CNbTi [R3m], neutral missing titanium atom (site 2 of 2), 24-atom cell, from the pure elements
functional: HSE
remark: doubtful: it includes the strain energy of another functional's geometry
formation energy: 4.8 eV

Hf2Se10TaZr2 [P-3m1], neutral hafnium self-interstitial, 45-atom cell, from the pure elements
functional: r²SCAN+SOC
remark: doubtful: it includes the strain energy of another functional's geometry
formation energy: -0.4 eV

ZnV2O4 [P3m1], neutral O interstitial, 42-atom cell, from the pure elements
functional: GGA-PBEsol
remark: doubtful
formation energy: -1.3 eV

InMg7 [C2/m], neutral missing magnesium atom (next to 2 In and 10 Mg), 32-atom cell, In-rich
functional: PET-OMat-S (machine-learned potential)
formation energy: 0.6 eV

PTeU [I4/mmm], neutral antisite tellurium on the phosphorus sublattice, 30-atom cell, from the pure elements
functional: r²SCAN
remark: doubtful: it includes the strain energy of another functional's geometry
formation energy: -0.4 eV

Al4NiSi2Y2 [I4/mmm], neutral missing yttrium atom, 36-atom cell, from the pure elements
functional: r²SCAN+rVV10
remark: doubtful: it includes the strain energy of another functional's geometry
formation energy: 3.1 eV

NiRh2Ta [P4/mmm], neutral hydrogen interstitial, 32-atom cell, from the pure elements
functional: HSE
remark: doubtful: it includes the strain energy of another functional's geometry
formation energy: -0.3 eV

F6InLi2Na [R3], neutral missing lithium atom (site 2 of 2), 40-atom cell, from the pure elements
functional: GGA-PBEsol
formation energy: 6.9 eV

CaSb3 [C2/m], neutral Ca-on-Sb antisite (3-fold site), 32-atom cell, Sb-rich
functional: MACE-MPA-0 (machine-learned potential)
formation energy: 0.8 eV

Pd14ZnAs [Amm2], neutral Pd vacancy (site 6 of 7), 32-atom cell, from the pure elements
functional: r²SCAN
formation energy: 0.9 eV

AgBr3Rb [I4/m], neutral missing silver atom (site 1 of 2), 30-atom cell, from the pure elements
functional: HSE
remark: doubtful: it includes the strain energy of another functional's geometry
formation energy: 1.7 eV

Al7As3InP5 [Cm], neutral missing aluminum atom (site 7 of 7), 32-atom cell, from the pure elements
functional: r²SCAN
remark: doubtful: the cell, or its vacuum, may be too small for this result
formation energy: 4.1 eV

CN4Nb2Ti3 [I4mm], neutral antisite titanium on the niobium sublattice (next to 1 C and 5 N), 50-atom cell, from the pure elements
functional: MACE-MPA-0 (machine-learned potential)
formation energy: -1.8 eV

Lu2O2Se [P63/mmc], neutral lutetium self-interstitial, 30-atom cell, from the pure elements
functional: r²SCAN+D3(BJ)
formation energy: 5.3 eV

Al4Ba7Ge9 [Fmm2], neutral missing germanium atom (site 3 of 5), 40-atom cell, from the pure elements
functional: PET-OMat-S (machine-learned potential)
formation energy: 1.5 eV

Ir6RhV [P4/mmm], neutral hydrogen interstitial, 32-atom cell, from the pure elements
functional: HSE
remark: doubtful: it includes the strain energy of another functional's geometry
formation energy: 0.4 eV